Calculated properties

compound	space group	case	functional	electronic DOS in a window of about ±0.4 eV centered on the Fermi energy [states/eV per atom]
Ba-Ag-Zn-Al compound Ba2Ag3ZnAl4	P-4m2	neutral Zn-on-Al antisite (Zn(Al)) (site 2 of 3), simulation box of 40 atoms	r2SCAN	0.583